With HSE06 hybrid DFT, we obtain for a single water molecule introduced into a-InGaZnO4 (remaining whole or reacting to form two -OH groups) (at a site beside a void where it rests at charge 0 as two hydroxyls, with O bonded to Zn at 2.09 Å, In at 2.16 Å, In at 2.56 Å, and O bonded to In at 2.16 Å, In at 2.18 Å) (remark: a learned potential made the glass; not checked against measurements, and a related check on crystals missed; one site in one model) an E_2OH − E_molecule of -0.20 eV. With harmonic transition-state theory on r2SCAN+rVV10//rev-vdW-DF2, we obtain for the elementary step Mo(C2H5)F5* + H* → MoF5* + C2H6* on Mo(110) (remark: the same calculation in rev-vdW-DF2 missed its lab check on barriers; only an estimate, as no saddle converged; a reactant or product has no intact minimum) a log10 of the reverse rate constant in s⁻¹ at 300 °C, per site at unit coverages of -6.0. Calculations on an isolated system of one neutral cadmium atom and one neutral rhenium atom (classical trajectories on the repulsive branch of the lowest potential curve found, Re impinging on stationary Cd, laboratory impact energy) with scalar-relativistic r2SCAN (remark: not checked against measurements) yield a nuclear stopping cross section at 266 eV of 675 eV Å², a nuclear stopping cross section at 797 eV of 1300 eV Å², a nuclear stopping cross section at 2656 eV of 2540 eV Å² and a nuclear stopping cross section at 7969 eV of 4320 eV Å². With r2SCAN+rVV10, we obtain for a free-standing (101) slab of polar orthorhombic (Pca21) Hf0.5Zr0.5O2 with 4 cation layers (polarization along the c axis, alternating Hf/Zr layers, OH⁻ added to the positive side and H⁺ to the negative side, 1 of each per 37 Å² surface cell) (remark: not checked against measurements) an average metal–oxygen bond distance for O bonded to 2 cations at the negatively poled surface of 1.98 Å, a mean Bader charge on O atoms coordinated to 2 cations on the negatively poled surface of -1.25 e, an average metal–oxygen bond distance for O bonded to 3 cations at the negatively poled surface of 2.14 Å, a mean Bader charge on O atoms coordinated to 3 cations on the negatively poled surface of -1.32 e, an average cation–OH bond length for 2-fold coordinated OH on the negative polar surface of 2.22 Å and a mean atoms-in-molecules (AIM) charge of OH shared by 2 cations on the negatively poled face of -0.71 e.